Simulation summary

With r²SCAN, we obtain for a Fe3Co7(010) slab (C2/m, #12) a surface energy per unit area of 2.53 J/m2. Calculations on an YFe2Si2(103) slab (I4/mmm, #139) with r²SCAN yield a surface energy per unit area of 1.62 J/m2. Calculations on the (101) surface of Ni5B3 (I4/mcm) (no spin) with r²SCAN yield a surface energy per unit area of 2.33 J/m2. Calculations on the (010) surface of Ca2Pd4Ga3 (Cmce) with r²SCAN yield a surface energy per unit area of 1.09 J/m2. With r²SCAN, we obtain for a Hf3TaGa2(001) slab (Fmm2, #42) a surface energy per unit area of 2.47 J/m2. With r²SCAN, we obtain for a CrMn2AlB4(001) slab (Pmmm, #47) a surface energy per unit area of 1.92 J/m2. Calculations on the (061) surface of HfZrCuSi4 (Cmcm) with r²SCAN yield a surface energy per unit area of 1.66 J/m2. Calculations on a KLaO2(10-17) slab (R-3m, #166) with r²SCAN yield a surface energy per unit area of 0.58 J/m2. Calculations on a NaBa16Ag7Sc8O32(001) slab (I4/mmm, #139) with r²SCAN (remark: may be polar) yield a surface energy per unit area of 1.00 J/m2. With r²SCAN, we obtain for a PdCd(211) slab (P4/mmm, #123) a surface energy per unit area of 1.25 J/m2. With r²SCAN+rVV10, we obtain for a Tl3VSe2S2(111) slab (Fmm2, #42) a surface energy per unit area of 0.28 J/m2. With r²SCAN+rVV10, we obtain for the (-111) surface of Al2TeS5 (P1) a surface energy per unit area of 0.44 J/m2.